C20H24N2 in P-1, triclinic
functional: r2SCAN+rVV10
Bader volume averaged over C sites: 9.9 Å³
Bader volume averaged over H sites: 6.9 Å³
Bader volume averaged over N sites: 15.2 Å³

EuMgCdTl in F-43m, cubic
functional: DFT-r2SCAN
imaginary dielectric function ε2 (interband only) at 0.5 eV: 43
imaginary dielectric function ε2 (interband only) at 0.75 eV: 51
imaginary dielectric function ε2 (interband only) at 1 eV: 44
imaginary dielectric function ε2 (interband only) at 1.25 eV: 56
imaginary dielectric function ε2 (interband only) at 1.5 eV: 36
imaginary dielectric function ε2 (interband only) at 2 eV: 15

CsGd(CO3)2 in P-1
functional: r2SCAN shifted to the HSE06 gap
threshold energy for direct absorption of 1 per micrometer: 6.76 eV
computed absorption edge offset above Eg: 0.08 eV
threshold energy for direct absorption of 10 per micrometer: 7.91 eV
absorption coefficient at 589 nm from direct transitions: 0.00 per μm
theoretical maximum power conversion efficiency of a 0.5 μm thick solar cell from direct absorption: 0.0 %

Pb4ScTa3O13 in R3m
functional: DFT-r2SCAN
5d orbital population per Ta atom (occupied states): 2.3
tantalum 5d band centre (filled states only, valence band top at zero): -3.72 eV
2p orbital population per O atom (occupied states): 4.9
oxygen 2p band centre (filled states only, valence band top at zero): -2.27 eV